Calculations on a neutral cadmium vacancy (VCd) in Cd₂Sn₃O₈ in C2/m, No. 12 (supercell of 26 atoms) with DFT-PBE yield a mean outward shift of the defect site's first shell of neighbours of 0.112 Å and a largest shift of a host atom of 0.176 Å.
Calculations on a neutral nickel vacancy (VNi) (next to 5 Co, 3 Ge, 3 Ni and 2 Si) in Co₂Ni₂SiGe in Pm, No. 6 (supercell of 24 atoms) with DFT-PBE yield a mean outward shift of the defect site's first shell of neighbours of -0.024 Å and a largest shift of a host atom of 0.172 Å.
With DFT-PBE, we obtain for a neutral Br vacancy in K5Cl3Br2 in C2/m (30-atom cell) a mean outward shift of the defect site's first shell of neighbours of -0.013 Å and a largest shift of a host atom of 0.023 Å.
Calculations on a neutral Te vacancy (site 2 of 2) in Ga2TeSe in P3m1 (32-atom cell) with PBE+D3(BJ) yield a mean outward shift of the defect site's first shell of neighbours of -0.277 Å and a largest shift of a host atom of 0.291 Å.
Calculations on a neutral gallium vacancy (VGa) (next to 1 S and 3 Te) in Ga₂Te₂S in Cc, No. 9 (supercell of 40 atoms) with DFT-PBE yield a mean outward shift of the defect site's first shell of neighbours of -0.362 Å and a largest shift of a host atom of 1.224 Å.
With DFT-r2SCAN, we obtain for a neutral germanium antisite on the silicon site (GeSi) (next to 1 Mo, 5 Si and 4 W) in W₂MoGeSi₅ in Cm, No. 8 (supercell of 27 atoms) a mean outward shift of the defect site's first shell of neighbours of 0.022 Å and a largest shift of a host atom of 0.031 Å.
With DFT-r2SCAN, we obtain for a neutral copper antisite on the aluminum site (CuAl) in Cu₂AlGaS₄ in I-4, No. 82 (supercell of 32 atoms) a mean outward shift of the defect site's first shell of neighbours of 0.002 Å and a largest shift of a host atom of 0.090 Å.
With DFT-PBEsol, we obtain for a neutral nitrogen vacancy (VN) (site 2 of 4) in alpha-Si₃N₄ (supercell of 28 atoms) a mean outward shift of the defect site's first shell of neighbours of -0.076 Å and a largest shift of a host atom of 0.082 Å.